Relaxed structures from a DFT study of a neutral S atom on Si's site in H-covered Si(001)-2×1, strained by +1.5% in its plane

They can include metastable forms and reference structures, such as a clean host or a free molecule. Learned potentials proposed many of the starting structures, and made any amorphous part.

A slab (H48SSi223), relaxed in r2SCAN+rVV10 with the first 64 atoms held:
272
Lattice="15.6054 0 0 0 15.6054 0 0 0 32.5" pbc="T T F"
H 1.144 1.951 6
H 2.758 1.951 6
H 5.045 1.951 6
H 6.659 1.951 6
H 8.946 1.951 6
H 10.56 1.951 6
H 12.848 1.951 6
H 14.462 1.951 6
H 1.144 5.852 6
H 2.758 5.852 6
H 5.045 5.852 6
H 6.659 5.852 6
H 8.946 5.852 6
H 10.56 5.852 6
H 12.848 5.852 6
H 14.462 5.852 6
H 1.144 9.753 6
H 2.758 9.753 6
H 5.045 9.753 6
H 6.659 9.753 6
H 8.946 9.753 6
H 10.56 9.753 6
H 12.848 9.753 6
H 14.462 9.753 6
H 1.144 13.655 6
H 2.758 13.655 6
H 5.045 13.655 6
H 6.659 13.655 6
H 8.946 13.655 6
H 10.56 13.655 6
H 12.848 13.655 6
H 14.462 13.655 6
Si 0 1.951 6.955
Si 3.901 1.951 6.955
Si 7.803 1.951 6.955
Si 11.704 1.951 6.955
Si 0 5.852 6.955
Si 3.901 5.852 6.955
Si 7.803 5.852 6.955
Si 11.704 5.852 6.955
Si 0 9.753 6.955
Si 3.901 9.753 6.955
Si 7.803 9.753 6.955
Si 11.704 9.753 6.955
Si 0 13.655 6.955
Si 3.901 13.655 6.955
Si 7.803 13.655 6.955
Si 11.704 13.655 6.955
Si 0 0 8.3
Si 3.901 0 8.3
Si 7.803 0 8.3
Si 11.704 0 8.3
Si 0 3.901 8.3
Si 3.901 3.901 8.3
Si 7.803 3.901 8.3
Si 11.704 3.901 8.3
Si 0 7.803 8.3
Si 3.901 7.803 8.3
Si 7.803 7.803 8.3
Si 11.704 7.803 8.3
Si 0 11.704 8.3
Si 3.901 11.704 8.3
Si 7.803 11.704 8.3
Si 11.704 11.704 8.3
Si 1.951 0 9.639
Si 5.852 0 9.645
Si 9.753 0 9.639
Si 13.654 0 9.645
Si 1.95 3.9 9.64
Si 5.852 3.901 9.645
Si 9.753 3.901 9.639
Si 13.654 3.901 9.645
Si 1.95 7.803 9.64
Si 5.852 7.803 9.646
Si 9.753 7.803 9.639
Si 13.655 7.803 9.646
Si 1.95 11.705 9.64
Si 5.852 11.704 9.645
Si 9.753 11.704 9.639
Si 13.654 11.704 9.645
Si 1.95 1.949 10.981
Si 5.853 1.951 10.991
Si 9.754 1.95 10.979
Si 13.654 1.95 10.991
Si 1.95 5.851 10.981
Si 5.853 5.852 10.991
Si 9.754 5.852 10.979
Si 13.654 5.852 10.991
Si 1.95 9.754 10.981
Si 5.853 9.754 10.991
Si 9.754 9.754 10.979
Si 13.654 9.754 10.991
Si 1.95 13.656 10.981
Si 5.853 13.655 10.991
Si 9.754 13.655 10.979
Si 13.654 13.655 10.991
Si 0.004 1.949 12.33
Si 3.896 1.95 12.328
Si 7.811 1.95 12.329
Si 11.697 1.95 12.329
Si 0.006 5.851 12.33
Si 3.895 5.851 12.329
Si 7.811 5.851 12.329
Si 11.697 5.852 12.329
Si 0.006 9.754 12.33
Si 3.895 9.754 12.329
Si 7.811 9.754 12.329
Si 11.697 9.754 12.329
Si 0.004 13.657 12.33
Si 3.896 13.656 12.328
Si 7.811 13.655 12.329
Si 11.697 13.655 12.329
Si 0.003 0 13.677
Si 3.897 0 13.672
Si 7.816 0 13.674
Si 11.693 0 13.674
Si 0.008 3.899 13.673
Si 3.891 3.9 13.672
Si 7.815 3.9 13.673
Si 11.693 3.901 13.673
Si 0.007 7.802 13.673
Si 3.891 7.803 13.671
Si 7.815 7.802 13.672
Si 11.694 7.803 13.672
Si 0.008 11.706 13.673
Si 3.891 11.706 13.672
Si 7.815 11.705 13.673
Si 11.694 11.705 13.673
Si 1.952 0 15.03
Si 5.858 0 14.998
Si 9.755 0 15.042
Si 13.646 0 15.004
Si 1.95 3.898 15.036
Si 5.854 3.899 14.992
Si 9.754 3.9 15.041
Si 13.653 3.899 14.996
Si 1.95 7.803 15.035
Si 5.853 7.803 14.991
Si 9.754 7.803 15.039
Si 13.652 7.803 14.996
Si 1.95 11.707 15.036
Si 5.854 11.707 14.992
Si 9.754 11.705 15.041
Si 13.653 11.707 14.996
Si 5.858 1.952 16.332
Si 13.646 1.953 16.339
Si 13.654 5.849 16.328
Si 5.853 5.85 16.323
Si 5.853 9.755 16.323
Si 13.654 9.756 16.328
Si 5.858 13.654 16.333
Si 13.646 13.652 16.339
Si 1.95 1.944 16.386
Si 9.756 1.95 16.397
Si 1.946 5.85 16.386
Si 9.757 5.852 16.393
Si 1.946 9.755 16.386
Si 9.757 9.753 16.393
Si 1.95 13.661 16.386
Si 9.756 13.655 16.396
Si 3.935 1.944 17.697
Si 15.573 1.945 17.699
Si 7.776 1.953 17.712
Si 11.73 1.957 17.724
Si 3.933 5.848 17.691
Si 7.769 5.85 17.699
Si 11.741 5.85 17.708
Si 15.57 5.85 17.702
Si 3.933 9.758 17.691
Si 7.769 9.756 17.699
Si 11.741 9.755 17.708
Si 15.57 9.755 17.702
Si 11.73 13.648 17.724
Si 3.935 13.662 17.697
Si 7.776 13.653 17.712
Si 15.573 13.66 17.699
Si 15.552 0 19.05
Si 3.939 3.895 19.033
Si 15.555 3.894 19.037
Si 3.937 7.803 19.025
Si 7.756 7.803 19.036
Si 11.772 7.803 19.046
Si 15.549 7.803 19.044
Si 3.94 11.71 19.033
Si 15.555 11.712 19.037
Si 3.951 0 19.051
Si 7.758 0 19.056
Si 11.749 0 19.062
Si 7.766 3.908 19.055
Si 11.746 3.912 19.072
Si 7.766 11.697 19.055
Si 11.746 11.693 19.072
Si 1.948 0 20.284
Si 9.75 0 20.305
Si 1.947 3.898 20.279
Si 9.745 3.935 20.335
Si 1.947 7.803 20.276
Si 9.762 7.803 20.262
Si 1.947 11.707 20.279
Si 9.745 11.671 20.334
Si 5.856 0 20.499
Si 13.653 0 20.505
Si 5.845 3.879 20.467
Si 13.667 3.901 20.49
Si 5.84 7.803 20.459
Si 13.665 7.803 20.507
Si 5.845 11.726 20.467
Si 13.667 11.705 20.49
Si 1.947 1.951 21.586
Si 9.755 1.961 21.605
Si 1.945 5.851 21.578
Si 9.816 5.92 21.637
Si 9.816 9.686 21.637
Si 1.944 9.754 21.578
Si 9.755 13.645 21.605
Si 1.947 13.655 21.586
Si 5.813 5.839 21.823
Si 5.813 9.767 21.823
Si 5.853 1.952 21.885
Si 13.649 1.955 21.882
Si 13.654 5.837 21.877
Si 13.654 9.768 21.877
Si 13.649 13.65 21.882
Si 5.853 13.653 21.884
Si 7.891 5.847 22.996
Si 7.891 9.759 22.996
Si 3.776 1.95 23.082
Si 0.121 1.952 23.086
Si 7.925 1.975 23.098
Si 11.579 1.969 23.104
Si 3.772 5.846 23.074
Si 0.122 5.851 23.076
Si 0.122 9.754 23.076
Si 3.771 9.759 23.074
Si 7.925 13.63 23.097
Si 11.579 13.636 23.104
Si 0.121 13.653 23.085
Si 3.776 13.655 23.082
Si 11.631 5.951 23.151
Si 11.631 9.654 23.151
H 6.318 7.803 24.157
Si 0.744 0 24.281
Si 3.156 0 24.281
Si 8.549 0 24.294
Si 10.963 0 24.286
Si 0.746 3.905 24.279
Si 3.157 3.899 24.28
Si 8.566 3.954 24.299
Si 10.982 3.955 24.273
Si 0.742 7.803 24.273
Si 3.157 7.803 24.266
S 7.692 7.803 24.262
Si 0.746 11.7 24.279
Si 3.157 11.707 24.28
Si 8.566 11.651 24.299
Si 10.982 11.65 24.274
Si 11.065 7.803 24.494
H 12.164 7.803 25.531
H 0.232 0 25.684
H 3.676 0 25.681
H 8.035 0 25.696
H 11.467 0 25.692
H 0.235 3.908 25.682
H 3.684 3.909 25.677
H 11.456 3.917 25.69
H 8.01 3.977 25.684
H 0.248 7.803 25.681
H 3.694 7.803 25.661
H 8.01 11.629 25.684
H 0.235 11.698 25.682
H 3.684 11.697 25.677
H 11.456 11.688 25.69

A slab (H48SSi223), relaxed in r2SCAN+rVV10 with the first 64 atoms held:
272
Lattice="15.6054 0 0 0 15.6054 0 0 0 32.5" pbc="T T F"
H 1.144 1.951 6
H 2.758 1.951 6
H 5.045 1.951 6
H 6.659 1.951 6
H 8.946 1.951 6
H 10.56 1.951 6
H 12.848 1.951 6
H 14.462 1.951 6
H 1.144 5.852 6
H 2.758 5.852 6
H 5.045 5.852 6
H 6.659 5.852 6
H 8.946 5.852 6
H 10.56 5.852 6
H 12.848 5.852 6
H 14.462 5.852 6
H 1.144 9.753 6
H 2.758 9.753 6
H 5.045 9.753 6
H 6.659 9.753 6
H 8.946 9.753 6
H 10.56 9.753 6
H 12.848 9.753 6
H 14.462 9.753 6
H 1.144 13.655 6
H 2.758 13.655 6
H 5.045 13.655 6
H 6.659 13.655 6
H 8.946 13.655 6
H 10.56 13.655 6
H 12.848 13.655 6
H 14.462 13.655 6
Si 0 1.951 6.955
Si 3.901 1.951 6.955
Si 7.803 1.951 6.955
Si 11.704 1.951 6.955
Si 0 5.852 6.955
Si 3.901 5.852 6.955
Si 7.803 5.852 6.955
Si 11.704 5.852 6.955
Si 0 9.753 6.955
Si 3.901 9.753 6.955
Si 7.803 9.753 6.955
Si 11.704 9.753 6.955
Si 0 13.655 6.955
Si 3.901 13.655 6.955
Si 7.803 13.655 6.955
Si 11.704 13.655 6.955
Si 0 0 8.3
Si 3.901 0 8.3
Si 7.803 0 8.3
Si 11.704 0 8.3
Si 0 3.901 8.3
Si 3.901 3.901 8.3
Si 7.803 3.901 8.3
Si 11.704 3.901 8.3
Si 0 7.803 8.3
Si 3.901 7.803 8.3
Si 7.803 7.803 8.3
Si 11.704 7.803 8.3
Si 0 11.704 8.3
Si 3.901 11.704 8.3
Si 7.803 11.704 8.3
Si 11.704 11.704 8.3
Si 1.951 0 9.64
Si 5.853 0 9.645
Si 9.754 0 9.639
Si 13.654 0.001 9.644
Si 1.951 3.901 9.64
Si 5.853 3.901 9.646
Si 9.753 3.901 9.639
Si 13.654 3.901 9.646
Si 1.951 7.803 9.64
Si 5.853 7.803 9.646
Si 9.753 7.803 9.639
Si 13.654 7.803 9.646
Si 1.951 11.705 9.64
Si 5.853 11.704 9.645
Si 9.753 11.704 9.639
Si 13.654 11.703 9.644
Si 1.952 1.95 10.981
Si 5.854 1.951 10.991
Si 9.754 1.951 10.979
Si 13.654 1.951 10.991
Si 1.951 5.852 10.982
Si 5.853 5.852 10.992
Si 9.753 5.852 10.98
Si 13.654 5.852 10.991
Si 1.951 9.754 10.981
Si 5.854 9.753 10.991
Si 9.754 9.753 10.979
Si 13.654 9.753 10.992
Si 1.95 13.655 10.983
Si 5.854 13.654 10.99
Si 9.753 13.655 10.979
Si 13.649 13.655 10.987
Si 0.006 1.95 12.329
Si 3.897 1.95 12.329
Si 7.811 1.95 12.329
Si 11.697 1.95 12.329
Si 0.005 5.852 12.329
Si 3.897 5.852 12.33
Si 7.811 5.852 12.33
Si 11.696 5.852 12.33
Si 0.006 9.754 12.329
Si 3.897 9.754 12.329
Si 7.811 9.753 12.329
Si 11.697 9.754 12.329
Si 3.898 13.655 12.329
Si 7.811 13.654 12.329
Si 11.695 13.655 12.329
Si 15.603 13.655 12.323
Si 3.897 0 13.672
Si 7.815 -0.001 13.673
Si 11.691 0 13.674
Si 0.009 3.901 13.673
Si 3.895 3.901 13.673
Si 7.814 3.9 13.674
Si 11.693 3.901 13.673
Si 0.009 7.803 13.673
Si 3.895 7.804 13.673
Si 7.814 7.803 13.674
Si 11.693 7.803 13.673
Si 0.003 11.708 13.669
Si 3.897 11.704 13.673
Si 7.815 11.704 13.673
Si 11.691 11.704 13.674
Si 0.004 15.602 13.669
Si 5.859 0.001 14.998
Si 9.753 0.001 15.044
Si 13.649 0.002 14.997
Si 1.952 3.9 15.034
Si 5.856 3.901 14.997
Si 9.754 3.9 15.041
Si 13.653 3.901 14.996
Si 1.952 7.804 15.034
Si 5.856 7.804 14.997
Si 9.754 7.803 15.041
Si 13.653 7.803 14.995
Si 1.948 11.712 15.024
Si 5.858 11.703 14.998
Si 9.753 11.703 15.044
Si 13.649 11.702 14.997
Si 1.948 15.597 15.024
Si 5.856 1.951 16.334
Si 13.645 1.953 16.335
Si 5.855 5.852 16.33
Si 13.656 5.852 16.329
Si 5.856 9.753 16.334
Si 13.646 9.75 16.335
Si 5.862 13.655 16.332
Si 13.657 13.655 16.328
Si 1.945 1.937 16.37
Si 9.75 1.952 16.398
Si 1.958 5.852 16.386
Si 9.754 5.852 16.394
Si 1.945 9.767 16.37
Si 9.75 9.752 16.399
Si 1.964 13.655 16.388
Si 9.755 13.654 16.397
Si 3.921 1.933 17.681
Si 15.573 1.943 17.691
Si 7.773 1.958 17.72
Si 11.728 1.956 17.72
Si 3.94 5.853 17.704
Si 7.772 5.852 17.707
Si 11.738 5.852 17.707
Si 15.578 5.852 17.696
Si 7.773 9.746 17.72
Si 11.728 9.747 17.72
Si 3.921 9.772 17.68
Si 15.573 9.76 17.691
Si 3.95 13.654 17.711
Si 7.774 13.655 17.715
Si 11.741 13.655 17.705
Si 15.583 13.655 17.691
Si 3.94 3.879 19.017
Si 15.564 3.894 19.029
Si 3.939 7.826 19.017
Si 15.563 7.81 19.03
Si 3.966 11.702 19.049
Si 15.573 11.709 19.036
Si 15.573 15.6 19.036
Si 3.965 0.002 19.05
Si 7.762 0.003 19.059
Si 7.749 3.913 19.063
Si 11.744 3.917 19.068
Si 7.748 7.79 19.063
Si 11.743 7.787 19.068
Si 7.762 11.701 19.058
Si 11.759 11.706 19.052
Si 11.759 15.603 19.053
Si 1.963 -0.001 20.281
Si 1.952 3.896 20.271
Si 9.739 3.91 20.328
Si 1.952 7.808 20.271
Si 9.739 7.794 20.328
Si 1.964 11.706 20.281
Si 9.763 11.709 20.297
Si 9.763 15.601 20.297
Si 5.867 0.008 20.51
Si 5.819 3.905 20.46
Si 13.67 3.896 20.479
Si 5.818 7.799 20.461
Si 13.669 7.808 20.479
Si 5.867 11.696 20.509
Si 13.675 11.715 20.478
Si 13.674 15.594 20.478
Si 9.784 1.948 21.596
Si 1.968 1.95 21.58
Si 1.913 5.852 21.562
Si 1.969 9.754 21.58
Si 9.784 9.757 21.596
Si 1.965 13.655 21.584
Si 9.763 13.655 21.602
Si 5.658 5.853 21.725
Si 9.89 5.852 21.655
Si 13.71 5.851 21.845
Si 13.692 1.937 21.852
Si 5.871 1.98 21.879
Si 5.87 9.724 21.88
Si 13.692 9.767 21.852
Si 5.867 13.654 21.885
Si 13.672 13.655 21.876
Si 3.724 5.852 23.038
Si 0.143 1.946 23.076
Si 11.638 1.928 23.063
Si 3.794 1.957 23.084
Si 7.964 1.992 23.092
Si 0.126 5.852 23.076
Si 11.718 5.851 23.136
Si 3.793 9.747 23.085
Si 7.963 9.712 23.091
Si 0.143 9.758 23.075
Si 11.637 9.776 23.064
Si 0.139 13.655 23.083
Si 3.791 13.654 23.084
Si 7.938 13.655 23.101
Si 11.6 13.653 23.086
S 8.191 5.853 23.164
Si 0.76 0 24.28
Si 3.172 0.003 24.279
Si 8.576 0.023 24.284
Si 10.986 0.001 24.279
Si 0.743 3.9 24.273
Si 3.152 3.91 24.265
Si 8.777 3.868 24.289
Si 11.141 3.868 24.301
Si 0.742 7.804 24.272
Si 3.152 7.793 24.265
Si 8.777 7.835 24.288
Si 11.141 7.835 24.301
Si 0.76 11.704 24.28
Si 3.172 11.701 24.279
Si 8.574 11.68 24.285
Si 10.984 11.7 24.281
H 8.135 4.171 25.598
H 8.135 7.535 25.598
H 0.243 0.003 25.681
H 3.687 0.002 25.681
H 8.067 0.028 25.689
H 11.508 0.013 25.679
H 0.219 3.899 25.672
H 3.679 3.935 25.663
H 11.667 3.852 25.698
H 0.218 7.805 25.671
H 3.678 7.768 25.663
H 11.667 7.851 25.698
H 0.242 11.701 25.68
H 3.686 11.702 25.682
H 8.064 11.675 25.689
H 11.508 11.691 25.68

A slab (H48SSi223), relaxed in r2SCAN+rVV10 with the first 64 atoms held:
272
Lattice="15.6054 0 0 0 15.6054 0 0 0 32.5" pbc="T T F"
H 1.144 1.951 6
H 2.758 1.951 6
H 5.045 1.951 6
H 6.659 1.951 6
H 8.946 1.951 6
H 10.56 1.951 6
H 12.848 1.951 6
H 14.462 1.951 6
H 1.144 5.852 6
H 2.758 5.852 6
H 5.045 5.852 6
H 6.659 5.852 6
H 8.946 5.852 6
H 10.56 5.852 6
H 12.848 5.852 6
H 14.462 5.852 6
H 1.144 9.753 6
H 2.758 9.753 6
H 5.045 9.753 6
H 6.659 9.753 6
H 8.946 9.753 6
H 10.56 9.753 6
H 12.848 9.753 6
H 14.462 9.753 6
H 1.144 13.655 6
H 2.758 13.655 6
H 5.045 13.655 6
H 6.659 13.655 6
H 8.946 13.655 6
H 10.56 13.655 6
H 12.848 13.655 6
H 14.462 13.655 6
Si 0 1.951 6.955
Si 3.901 1.951 6.955
Si 7.803 1.951 6.955
Si 11.704 1.951 6.955
Si 0 5.852 6.955
Si 3.901 5.852 6.955
Si 7.803 5.852 6.955
Si 11.704 5.852 6.955
Si 0 9.753 6.955
Si 3.901 9.753 6.955
Si 7.803 9.753 6.955
Si 11.704 9.753 6.955
Si 0 13.655 6.955
Si 3.901 13.655 6.955
Si 7.803 13.655 6.955
Si 11.704 13.655 6.955
Si 0 0 8.3
Si 3.901 0 8.3
Si 7.803 0 8.3
Si 11.704 0 8.3
Si 0 3.901 8.3
Si 3.901 3.901 8.3
Si 7.803 3.901 8.3
Si 11.704 3.901 8.3
Si 0 7.803 8.3
Si 3.901 7.803 8.3
Si 7.803 7.803 8.3
Si 11.704 7.803 8.3
Si 0 11.704 8.3
Si 3.901 11.704 8.3
Si 7.803 11.704 8.3
Si 11.704 11.704 8.3
Si 1.951 0 9.64
Si 5.853 0 9.645
Si 9.753 0 9.639
Si 13.654 0.001 9.645
Si 1.951 3.901 9.64
Si 5.852 3.901 9.645
Si 9.753 3.901 9.639
Si 13.654 3.901 9.646
Si 1.951 7.803 9.64
Si 5.852 7.803 9.645
Si 9.753 7.803 9.639
Si 13.654 7.803 9.646
Si 1.951 11.704 9.64
Si 5.853 11.704 9.645
Si 9.753 11.704 9.639
Si 13.654 11.703 9.645
Si 1.951 1.951 10.981
Si 5.854 1.951 10.991
Si 9.753 1.951 10.979
Si 13.654 1.951 10.992
Si 1.951 5.852 10.981
Si 5.853 5.852 10.991
Si 9.753 5.852 10.98
Si 13.654 5.852 10.991
Si 1.951 9.753 10.981
Si 5.854 9.753 10.991
Si 9.754 9.753 10.979
Si 13.654 9.753 10.992
Si 1.95 13.655 10.983
Si 5.854 13.655 10.991
Si 9.753 13.655 10.979
Si 13.65 13.655 10.989
Si 0.006 1.95 12.329
Si 3.897 1.951 12.329
Si 7.811 1.95 12.33
Si 11.696 1.951 12.33
Si 0.006 5.852 12.329
Si 3.896 5.852 12.329
Si 7.811 5.852 12.33
Si 11.696 5.852 12.33
Si 0.006 9.754 12.329
Si 3.897 9.753 12.328
Si 7.811 9.753 12.33
Si 11.696 9.754 12.33
Si 0 13.655 12.325
Si 3.898 13.655 12.329
Si 7.811 13.654 12.33
Si 11.694 13.655 12.33
Si 3.897 0.001 13.672
Si 7.815 0 13.674
Si 11.691 0.001 13.674
Si 0.009 3.901 13.672
Si 3.894 3.901 13.673
Si 7.814 3.901 13.674
Si 11.693 3.902 13.674
Si 0.009 7.803 13.672
Si 3.894 7.803 13.673
Si 7.814 7.803 13.674
Si 11.693 7.803 13.674
Si 0.005 11.706 13.67
Si 3.896 11.704 13.672
Si 7.815 11.704 13.674
Si 11.69 11.704 13.674
Si 0.005 15.603 13.669
Si 5.858 0.002 14.998
Si 9.752 0.001 15.044
Si 13.65 0.002 14.995
Si 1.952 3.9 15.034
Si 5.855 3.901 14.996
Si 9.753 3.901 15.042
Si 13.653 3.901 14.995
Si 1.951 7.804 15.034
Si 5.855 7.803 14.996
Si 9.753 7.803 15.042
Si 13.653 7.803 14.995
Si 1.949 11.711 15.026
Si 5.857 11.703 14.998
Si 9.752 11.703 15.044
Si 13.65 11.702 14.995
Si 1.949 15.599 15.026
Si 5.856 1.952 16.334
Si 13.646 1.953 16.333
Si 5.854 5.852 16.329
Si 13.654 5.852 16.329
Si 5.856 9.752 16.334
Si 13.646 9.751 16.332
Si 5.859 13.655 16.331
Si 13.657 13.655 16.325
Si 1.945 1.94 16.374
Si 9.751 1.953 16.399
Si 1.954 5.852 16.386
Si 9.754 5.852 16.396
Si 1.945 9.764 16.374
Si 9.751 9.751 16.4
Si 1.962 13.655 16.388
Si 9.754 13.655 16.396
Si 3.923 1.935 17.683
Si 15.571 1.944 17.692
Si 7.772 1.957 17.72
Si 11.731 1.955 17.717
Si 3.937 5.852 17.701
Si 7.77 5.852 17.708
Si 11.738 5.852 17.708
Si 15.575 5.852 17.697
Si 7.772 9.747 17.72
Si 11.731 9.749 17.717
Si 3.924 9.769 17.683
Si 15.572 9.76 17.692
Si 3.947 13.655 17.708
Si 7.771 13.655 17.712
Si 11.742 13.655 17.701
Si 15.58 13.655 17.69
Si 3.936 3.882 19.018
Si 15.561 3.894 19.031
Si 3.936 7.822 19.018
Si 15.56 7.81 19.031
Si 3.962 11.703 19.05
Si 11.758 11.708 19.048
Si 15.569 11.709 19.036
Si 11.758 15.601 19.048
Si 15.569 15.6 19.036
Si 3.962 0.002 19.05
Si 7.76 0.002 19.056
Si 7.752 3.914 19.064
Si 11.746 3.913 19.064
Si 7.752 7.79 19.064
Si 11.746 7.791 19.064
Si 7.76 11.703 19.056
Si 1.949 3.895 20.273
Si 9.745 3.902 20.325
Si 1.948 7.808 20.273
Si 9.744 7.802 20.325
Si 1.96 11.706 20.28
Si 9.762 11.714 20.29
Si 1.959 15.604 20.28
Si 9.762 15.595 20.29
Si 5.864 0.004 20.506
Si 5.821 3.887 20.462
Si 13.667 3.895 20.481
Si 5.821 7.817 20.462
Si 13.667 7.809 20.481
Si 5.864 11.7 20.506
Si 13.67 11.716 20.476
Si 13.67 15.594 20.477
Si 1.962 1.949 21.581
Si 9.78 1.937 21.585
Si 1.904 5.852 21.564
Si 9.91 5.852 21.625
Si 1.962 9.755 21.581
Si 9.78 9.767 21.585
Si 1.961 13.655 21.584
Si 9.76 13.655 21.593
Si 5.601 5.852 21.708
Si 13.704 5.852 21.848
Si 13.682 1.935 21.852
Si 5.865 1.967 21.884
Si 5.864 9.737 21.884
Si 13.682 9.769 21.852
Si 5.866 13.655 21.886
Si 13.665 13.655 21.873
Si 0.134 1.943 23.074
Si 11.624 1.92 23.058
Si 3.786 1.953 23.085
Si 7.96 1.969 23.078
Si 0.119 5.852 23.082
Si 3.7 5.852 23.061
S 8.239 5.852 23.122
Si 11.711 5.852 23.128
Si 7.96 9.735 23.077
Si 0.133 9.761 23.074
Si 3.786 9.751 23.085
Si 11.624 9.784 23.058
Si 0.132 13.655 23.079
Si 3.788 13.654 23.083
Si 7.94 13.655 23.095
Si 11.592 13.654 23.081
Si 8.748 3.872 24.226
Si 8.747 7.831 24.226
Si 3.165 0 24.28
Si 8.573 0.013 24.274
Si 0.731 3.896 24.275
Si 3.14 3.9 24.273
Si 11.115 3.866 24.275
Si 0.731 7.808 24.274
Si 3.14 7.804 24.273
Si 11.114 7.838 24.274
Si 0.753 11.706 24.278
Si 3.165 11.704 24.28
Si 8.572 11.691 24.275
Si 10.978 11.707 24.273
Si 0.753 15.603 24.278
Si 10.979 15.602 24.273
H 8.092 4.192 25.526
H 8.092 7.512 25.526
H 0.235 0.002 25.679
H 3.68 0.001 25.682
H 8.054 0.022 25.675
H 11.507 0.008 25.67
H 0.207 3.894 25.673
H 3.667 3.927 25.671
H 11.624 3.854 25.678
H 0.206 7.81 25.673
H 3.666 7.776 25.671
H 11.623 7.85 25.678
H 0.234 11.702 25.679
H 3.68 11.703 25.682
H 8.052 11.681 25.675
H 11.506 11.696 25.67
